Calculated properties

Calculations on cubic Ag7In [Fm-3m, #225] with SCAN+rVV10 yield an enthalpy of formation of 0.0 eV/atom.
With LDA, we obtain for orthorhombic Ta2W6NbCr [Amm2, #38] (remark: doubtful: it includes the strain energy of another functional's geometry) an enthalpy of formation of 0.0 eV/atom.
Calculations on cubic Ti2Pt6B [Fm-3m, #225] with PET-OMat-S (machine-learned potential) yield an enthalpy of formation of -0.6 eV/atom.
Calculations on trigonal Sn5Ge3Pb4 [P3m1, #156] with GGA-PBEsol yield an enthalpy of formation of 0.2 eV/atom.
Calculations on monoclinic C6H2Cl4 [P21/c, #14] with LDA (remark: doubtful: it includes the strain energy of another functional's geometry) yield an enthalpy of formation of -0.1 eV/atom.
Calculations on Ge2SbTe2Se [Pm] with rVV10 yield an enthalpy of formation of -0.1 eV/atom.
Calculations on cubic Mg4Ir8Al3Si [Pm-3m, #221] with HSE06 (remark: doubtful: it includes the strain energy of another functional's geometry) yield an enthalpy of formation of -0.8 eV/atom.
Calculations on orthorhombic Co6Pd2FeNi [Amm2, #38] with GAM (remark: doubtful: it includes the strain energy of another functional's geometry) yield an enthalpy of formation of 0.1 eV/atom.
With r²SCAN, we obtain for tetragonal V5CrFe4 [P4/mmm, #123] (remark: doubtful) an enthalpy of formation of -0.1 eV/atom.
With PET-OMat-S (machine-learned potential), we obtain for rhombohedral Cd3HgZn3S7 [R3m, #160] an enthalpy of formation of -0.6 eV/atom.
Calculations on rhombohedral MgHg3S4 [R3m, #160] with r²SCAN yield an enthalpy of formation of -0.6 eV/atom.
Calculations on Ti3SeTe5 [P3m1] with r2SCAN+D3(BJ) yield an enthalpy of formation of -0.9 eV/atom.
Calculations on hexagonal Nb3Ag2 [P63/mmc, #194] with MS0 yield an enthalpy of formation of 0.7 eV/atom.
Calculations on trigonal AuAgCo6In4 [P3m1, #156] with vdW-DF2 (remark: doubtful: it includes the strain energy of another functional's geometry) yield an enthalpy of formation of 0.4 eV/atom.
With RPA@r2SCAN, we obtain for SO2 [P42/mnm] an enthalpy of formation of 0.2 eV/atom.
With WC, we obtain for tetragonal MnFe4Pt4Ni [P4mm, #99] (remark: doubtful: it includes the strain energy of another functional's geometry) an enthalpy of formation of -0.1 eV/atom.